First-principles data

Q: What does r2SCAN on HSE06 geometries give for sodium incorporated on the zinc sublattice neighboring silver incorporated on the zinc sublattice in wurtzite ZnO (charge 0, spin 1, about Cs symmetry, nucleus: Zn with 4 O at 1.95 to 2.02 Å, 3.25 Å from the atom with the most spin, mean of 2 alike) (remark: the isotropic part lacks core polarization)?
A: The isotropic hyperfine coupling constant of ⁶⁷Zn is -4.73 MHz and the axial hyperfine parameter b(⁶⁷Zn) (where A∥ = a + 2b) is 0.57 MHz.